tetragonal HgLiNaTe2 (P-4m2, no. 115) | PBE+D3(BJ) | formation energy -0.49 eV/atom
orthorhombic HfO4W (Pmn21, no. 31) | r2SCAN | D(E) averaged from about 0.4 eV below to about 0.4 eV above EF 0.337 states/eV per atom
In2GaP3 (Imm2), +1.6% uniaxial strain along [010] | PBEsol | hole effective mass (harmonic mean over directions) 0.144 mₑ | strain-induced change in total energy 1.832 meV per atom | uniaxial stress (tension positive) 1.584 GPa
tetragonal GeSi (I-4m2, no. 119), under 2 GPa pressure | LDA+SOC | D(E) averaged from about 0.2 eV below to about 0.2 eV above EF 0.362 states/eV per atom | mean Fermi velocity ⟨vF⟩ 13.29 10⁵ m/s
trigonal As4Cr3Ni (P-3m1, no. 164) | SevenNet-l3i5 (machine-learned potential) | volume per atom 15.8 Å3/atom
Li2InPTe (P4/mmm) | revPBE+SOC | D(E) averaged from about 0.2 eV below to about 0.2 eV above EF 0.260 states/eV per atom
orthorhombic N3NbTaZr (Amm2, no. 38), -1.5% axial strain in the [100] direction | PBEsol | distance from zirconium to the furthest atom in its first coordination sphere 2.279 Å | mean transverse normal strain 0.357 %
trigonal As4GaScY2 (P3m1, no. 156), under 3 GPa pressure | B3PW91 (remark: doubtful: the step to a band edge, which was taken from another method's bands, may not hold here) | computed energy gap 0.79 eV